First-principles data

| Crystal | Space group | System | Functional | Theoretical electronic band gap [eV] | lab value |
|---|---|---|---|---|---|
| β-CoGa | - | - | HSE06 | 0.00 | - |
| monoclinic Ag₂CdSnSTe₃ | No. 8 | Cm ordering, 67% unlike pairs | LDA | 0.00 | - |
| orthorhombic ordered Ga₀.₂Al₀.₈N | No. 44 | with the lattice vectors of InAl₄N₅ | HSE06 | 4.25 | - |
| rhombohedral strontium hexafluorotitanate (SrTiF₆) | No. 166 | with the lattice vectors of SrCrF₆ | LDA | 4.31 | - |
| orthorhombic ordered In₀.₇₅Ga₀.₂₅P₀.₅As₀.₅ | No. 35 | - | PBEsol0 | 1.58 | - |
| hexagonal KYO₂ | No. 194 | at a pressure of 10 GPa | HSE06 | 5.78 | - |
| trigonal Nb₂Sn₃Te₁₀ | No. 164 | - | r²SCAN+rVV10 | 0.00 | - |
| Pd | Im-3m | - | HSEsol | 0.00 | Pd (Fm-3m): band gap = 0 eV (a metal, no gap) |